[r2SCAN meta-GGA] Fe1 Ni2 S3 (No. 148): magnetic moment = 0.33 μ_B/atom
[r2SCAN+U] F6 Ru1 V1 (No. 2): cell volume per atom = 12.3 Å³/atom